Computed values

With B3LYP-D4/C-PCM, we obtain for the third saddle point on the path by which the H$_2$PO$_4$⁻ anion cleaves the Si–N bond of the silicon nitride model compound Si(NH$_2$)$_3$-NHSiH$_3$ in water (3 further explicit waters, etchant at 1 mol/L, associative path; at this point: Si-N breaks) a Si–N_LG distance (LG: leaving group) of 2.704 Å and an abs(ν$_{imag}$) of 106 cm-1.
With B2GP-PLYP-D3(BJ)//ωB97X-D3(BJ), we obtain for the gas-phase dissociative ionization e⁻ + GeF4(NMe3) → GeF4⁺ + NMe3 + 2 e⁻ (remark: not checked against measurements) an E$_{th}$ (thermochemical, 0 K) of 15.94 eV.
Calculations on the reaction Mo((CH3)3CN)2Cl* → Mo((CH3)3CN)2* + Cl* on Mo(110) with RPBE//rev-vdW-DF2 (remark: the barrier may be too low, as DFT didn't follow the whole path) yield a transition-state energy relative to the adsorbed reactant of 0.58 eV.
With DFT (r2SCAN), we obtain for TiN (Fm-3m) (under a constant hydrostatic tension of 2 GPa, in tension along [100], other stresses relaxed, stress and strain counted from the hydrostatic state) (remark: past the first instability in r2SCAN) a deformation enthalpy at 10% elongation of 111.4 meV/atom, a deformation enthalpy at 12.5% elongation of 157.1 meV/atom, a deformation enthalpy at 15% elongation of 203.7 meV/atom and a deformation enthalpy at 17.5% elongation of 249.4 meV/atom.